Calculated properties

According to transition-state theory on r2SCAN+rVV10, bis(ethylcyclopentadienyl)ruthenium adsorbed on a full inhibitor layer of butanoic acid (bound by nPrCOOH + NH2* → C4H7O2* + NH3; 4.3 per nm²), less one molecule per cell, on a-Si3N4 with an areal density of 4.3 per nm² for NH2 and 4.3 per nm² for NH (supercell area of 1.16 nm²) (remark: not checked against measurements; one patch of a glass that a learned potential made; the slab has a lower form; with estimated vibrations) has a Arrhenius activation energy of molecular desorption (250 °C) of 0.67 eV, a log10 of the prefactor of molecular desorption in s⁻¹ (250 °C) of 18.2, a log10 of the rate constant of molecular desorption in s⁻¹ (150 °C) of 10.2, a log10 of the rate constant of molecular desorption in s⁻¹ (250 °C) of 11.8 and a log10 of the rate constant of molecular desorption in s⁻¹ (350 °C) of 12.8.

At the transition-state theory on optB88-vdW//r2SCAN+rVV10 level, (cyclopentadienyl)tris(dimethylamido)hafnium adsorbed on a full inhibitor layer of butylphosphonic acid (bound by BuPO3H2 + OH* → PC4H10O3* + H2O; 3.3 per nm²) on a-HfO2 (6.7 OH/nm²) (supercell area of 1.19 nm²) (remark: not checked against measurements; one patch of a glass that a learned potential made; with estimated vibrations) shows a Arrhenius activation energy of molecular desorption (250 °C) of 1.03 eV, a log10 of the rate constant of molecular desorption in s⁻¹ (150 °C) of 6.9, a log10 of the rate constant of molecular desorption in s⁻¹ (250 °C) of 9.2 and a log10 of the rate constant of molecular desorption in s⁻¹ (350 °C) of 10.8.

At the transition-state theory on HSE06-D3(BJ)//r2SCAN+rVV10 level, trichloro(cyclopentadienyl)hafnium adsorbed on a-Al2O3 (7.2 OH/nm²) (supercell area of 1.11 nm²) (remark: not checked against measurements; includes a surface proton's move; one patch of a glass that a learned potential made; the slab has a lower form) shows a Arrhenius activation energy of molecular desorption (250 °C) of 1.92 eV, a log10 of the rate constant of molecular desorption in s⁻¹ (150 °C) of -4.0, a log10 of the rate constant of molecular desorption in s⁻¹ (250 °C) of 0.4, a log10 of the rate constant of molecular desorption in s⁻¹ (350 °C) of 3.4 and a log10 of the rate constant of molecular desorption in s⁻¹ (450 °C) of 5.5.

At the transition-state theory on r2SCAN+rVV10 level, bis(acetylacetonato)dicarbonylruthenium adsorbed on AlN(0001) with 3/4 ML NH2 and 1/4 ML NH3 on the top-layer Al atoms (supercell area of 1.00 nm²) (remark: not checked against measurements; crowded by its periodic images; the polar slab has an unscreened field) shows a Arrhenius activation energy of molecular desorption (250 °C) of 0.65 eV, a log10 of the prefactor of molecular desorption in s⁻¹ (250 °C) of 19.2, a log10 of the rate constant of molecular desorption in s⁻¹ (150 °C) of 11.4 and a log10 of the rate constant of molecular desorption in s⁻¹ (250 °C) of 12.9.

According to transition-state theory on ωB97M-V//r2SCAN+rVV10, tricarbonyl(trimethylenemethane)ruthenium adsorbed on a full inhibitor layer of methanesulfonic acid (bound by MeSO3H + OH* → CH3SO3* + H2O; 3.4 per nm²) on a-SiO2 (4.1 OH/nm²) (supercell area of 1.45 nm²) (remark: not checked against measurements; one patch of a glass that a learned potential made; the slab has a lower form; with estimated vibrations) has a Arrhenius activation energy of molecular desorption (250 °C) of 0.61 eV, a log10 of the rate constant of molecular desorption in s⁻¹ (150 °C) of 10.3, a log10 of the rate constant of molecular desorption in s⁻¹ (250 °C) of 11.7 and a log10 of the rate constant of molecular desorption in s⁻¹ (350 °C) of 12.6.

At the transition-state theory on rev-vdW-DF2//r2SCAN+rVV10 level, tris(dimethylamino)silane adsorbed on a full inhibitor layer of (dimethylamino)trimethylsilane (bound by SiMe3(NMe2) → SiC5H14N* + ½ H2; 1.9 per nm²), less one molecule per cell, on bare Ru(0001) (1.57 nm² cell) (remark: not checked against measurements; with estimated vibrations) shows a Arrhenius activation energy of molecular desorption (250 °C) of 1.25 eV, a log10 of the rate constant of molecular desorption in s⁻¹ (150 °C) of 6.2, a log10 of the rate constant of molecular desorption in s⁻¹ (250 °C) of 9.0 and a log10 of the rate constant of molecular desorption in s⁻¹ (350 °C) of 10.9.

According to transition-state theory on rev-vdW-DF2//r2SCAN+rVV10, MoO2Cl2 adsorbed on a full inhibitor layer of CF3COOH (bound by CF3COOH → C2OF3* + O* + ½ H2; 3.9 per nm²), less one molecule per cell, on bare Mo(110) surface (supercell area of 1.54 nm²) (remark: not checked against measurements; with estimated vibrations) has a Arrhenius activation energy of molecular desorption (400 °C) of 1.76 eV, a log10 of the rate constant of molecular desorption in s⁻¹ (250 °C) of 1.2, a log10 of the rate constant of molecular desorption in s⁻¹ (400 °C) of 5.0 and a log10 of the rate constant of molecular desorption in s⁻¹ (550 °C) of 7.4.

According to transition-state theory on optB88-vdW//r2SCAN+rVV10, RuO4 adsorbed on a full inhibitor layer of benzotriazole (bound by benzotriazole → C6H4N3* + ½ H2; 4.7 per nm²), less one molecule per cell, on bare Cu(111) surface (supercell area of 1.48 nm²) (remark: not checked against measurements; it binds more strongly between the inhibitors; the adsorbed precursor is ionized, so this holds only at about one per cell; with estimated vibrations) has a Arrhenius activation energy of molecular desorption (250 °C) of 0.56 eV, a log10 of the rate constant of molecular desorption in s⁻¹ (150 °C) of 8.7, a log10 of the rate constant of molecular desorption in s⁻¹ (250 °C) of 10.0 and a log10 of the rate constant of molecular desorption in s⁻¹ (350 °C) of 10.9.

At the transition-state theory on rev-vdW-DF2//r2SCAN+rVV10 level, diethyl sulfide adsorbed on bare TiN(100) (1.16 nm² cell) (remark: not checked against measurements) shows a Arrhenius activation energy of molecular desorption (250 °C) of 0.84 eV, a log10 of the rate constant of molecular desorption in s⁻¹ (150 °C) of 6.7, a log10 of the rate constant of molecular desorption in s⁻¹ (250 °C) of 8.7, a log10 of the rate constant of molecular desorption in s⁻¹ (350 °C) of 9.9 and a log10 of the rate constant of molecular desorption in s⁻¹ (450 °C) of 10.9.

At the transition-state theory on rev-vdW-DF2//r2SCAN+rVV10 level, isopropoxodimethylaluminium adsorbed on a full inhibitor layer of bis(dimethylamino)dimethylsilane (bound by SiMe2(NMe2)2 → SiC4H12N* + C2H6N*; 1.3 per nm²), less one molecule per cell, on bare W(110) surface (supercell area of 1.48 nm²) (remark: not checked against measurements; with estimated vibrations) shows a Arrhenius activation energy of molecular desorption (250 °C) of 2.34 eV, a log10 of the rate constant of molecular desorption in s⁻¹ (150 °C) of -8.0, a log10 of the rate constant of molecular desorption in s⁻¹ (250 °C) of -2.6 and a log10 of the rate constant of molecular desorption in s⁻¹ (350 °C) of 1.0.

At the transition-state theory on HSE06-D3(BJ)//r2SCAN+rVV10 level, H2 adsorbed on a full inhibitor layer of acetic acid (bound by AcOH + OH* → C2H3O2* + H2O; 4.5 per nm²) on hydroxylated monoclinic ZrO2 (-111) surface with a bridging OH density of 4.5 nm⁻² (supercell area of 1.33 nm²) (remark: r2SCAN+rVV10 missed its lab check on layers' densities and losses) shows a Arrhenius activation energy of molecular desorption (250 °C) of 0.12 eV, a log10 of the rate constant of molecular desorption in s⁻¹ (150 °C) of 12.4, a log10 of the rate constant of molecular desorption in s⁻¹ (250 °C) of 12.7, a log10 of the rate constant of molecular desorption in s⁻¹ (350 °C) of 12.9 and a log10 of the rate constant of molecular desorption in s⁻¹ (450 °C) of 13.0.

According to transition-state theory on HSE06-D3(BJ)//r2SCAN+rVV10, HfCl4 adsorbed on a full inhibitor layer of (dimethylamino)trimethylsilane (bound by SiMe3(NMe2) + H* → SiC3H9* + C2H7N; 3.4 per nm²), less one molecule per cell, on amorphous TiO2 with 4.1 OH per nm² (1.46 nm² cell) (remark: not checked against measurements; one patch of a glass that a learned potential made; with estimated vibrations) has a Arrhenius activation energy of molecular desorption (250 °C) of 1.93 eV, a log10 of the rate constant of molecular desorption in s⁻¹ (150 °C) of -4.6, a log10 of the rate constant of molecular desorption in s⁻¹ (250 °C) of -0.1 and a log10 of the rate constant of molecular desorption in s⁻¹ (350 °C) of 2.8.

At the transition-state theory on rev-vdW-DF2//r2SCAN+rVV10 level, (dimethylamino)trimethylsilane adsorbed on clean TiSi2(001) with the C54 structure (supercell area of 1.57 nm²) (remark: not checked against measurements; includes a rearrangement of the surface; the slab has a lower form) shows a Arrhenius activation energy of molecular desorption (250 °C) of 0.91 eV, a log10 of the rate constant of molecular desorption in s⁻¹ (150 °C) of 8.4, a log10 of the rate constant of molecular desorption in s⁻¹ (250 °C) of 10.5, a log10 of the rate constant of molecular desorption in s⁻¹ (350 °C) of 11.9 and a log10 of the rate constant of molecular desorption in s⁻¹ (450 °C) of 12.8.

At the transition-state theory on optB88-vdW//r2SCAN+rVV10 level, tricarbonyl(trimethylenemethane)ruthenium adsorbed on a full inhibitor layer of ethanol (bound by EtOH + OH* → C2H5O* + H2O; 5.6 per nm²), less one molecule per cell, on model native oxide of Cu: Cu2O(100), bridging OH coverage 5.6 per nm² (supercell area of 1.43 nm²) (remark: not checked against measurements; with estimated vibrations) shows a Arrhenius activation energy of molecular desorption (250 °C) of 0.67 eV, a log10 of the rate constant of molecular desorption in s⁻¹ (150 °C) of 9.5, a log10 of the rate constant of molecular desorption in s⁻¹ (250 °C) of 11.1 and a log10 of the rate constant of molecular desorption in s⁻¹ (350 °C) of 12.1.

At the transition-state theory on optB88-vdW//r2SCAN+rVV10 level, MoF6 adsorbed on a-WO3 with 4.1 OH/nm² (W native oxide model) (supercell area of 1.46 nm²) (remark: not checked against measurements; one patch of a glass that a learned potential made) shows a Arrhenius activation energy of molecular desorption (250 °C) of 0.46 eV, a log10 of the rate constant of molecular desorption in s⁻¹ (150 °C) of 9.7, a log10 of the rate constant of molecular desorption in s⁻¹ (250 °C) of 10.8, a log10 of the rate constant of molecular desorption in s⁻¹ (350 °C) of 11.5 and a log10 of the rate constant of molecular desorption in s⁻¹ (450 °C) of 12.0.

At the transition-state theory on r2SCAN+rVV10 level, tricarbonyl(trimethylenemethane)ruthenium adsorbed on a full inhibitor layer of bis(dimethylamino)dimethylsilane (bound by SiMe2(NMe2)2 → SiC6H17N2* + ½ H2; 0.7 per nm²) on bare Co(0001) surface (supercell area of 1.47 nm²) (remark: not checked against measurements; with estimated vibrations) shows a Arrhenius activation energy of molecular desorption (250 °C) of 2.24 eV, a log10 of the prefactor of molecular desorption in s⁻¹ (250 °C) of 18.2, a log10 of the rate constant of molecular desorption in s⁻¹ (150 °C) of -8.6, a log10 of the rate constant of molecular desorption in s⁻¹ (250 °C) of -3.4 and a log10 of the rate constant of molecular desorption in s⁻¹ (350 °C) of 0.0.